Simulation summary

the uranium zirconium nitride UZr3N4 (space group P2/c) was studied in r2SCAN, where its N 2p electron count per atom (filled states) equals 4.0 and its nitrogen 2p band centre (filled states only, Fermi level at zero) equals -4.94 eV. Within r2SCAN, LaCoGeN (space group P4/nmm) (remark: metallic, and in good metals electrons carry most of the heat) is found to have a B/G ratio of 1.99, a longitudinal acoustic velocity of 5.70 km s⁻¹, a v_t of 3.12 km s⁻¹, an average acoustic velocity of 3.48 km s⁻¹, a Debye temperature θ_D of 413 K and a minimum lattice thermal conductivity of 1.1 W/m·K. AgAu5In (space group C2/c) was studied in r2SCAN, where its unscreened plasma frequency equals 6.12 eV, its root-mean-square Fermi velocity equals 9.46 ×10⁵ m/s, its figure of merit ρ_0λ equals 13.1 ×10⁻¹⁶ Ω m², its smallest intraband plasma frequency equals 5.70 eV, its ω_p,max equals 6.46 eV and its figure of merit ρλ along the optimal transport axis equals 11.4 ×10⁻¹⁶ Ω m². C6H14O2S2 (space group P-1) was studied in r2SCAN+rVV10, where its ΔE_hull equals 140 meV per atom, its cohesive energy per atom equals 4.04 eV/atom and its density ρ equals 1.42 g/cm3.